{"formula": "splitting of surface-bound AlCl₃ into surface-bound AlCl₂ and Cl on the Al/Ir-terminated (110) face of IrAl already carrying 9.8 adsorbed fluorine atoms per square nanometer", "case": "1.02 nm² cell", "xc": "harmonic transition-state theory on rev-vdW-DF2", "remark": "this method missed its lab check on clean surfaces' barriers; the layer has a lower arrangement that the search missed; the surface itself rearranges; counts from the reactant's rearranged layer; the search may have missed a lower arrangement of the layer; may include a further rebuilding of the surface; any barrier to entering the layer is left out; may be too fast, as any rise to the separated fragments isn't counted", "log₁₀ of the reaction probability per gas-surface collision at 300 °C, without blocking by the layer": 0.0}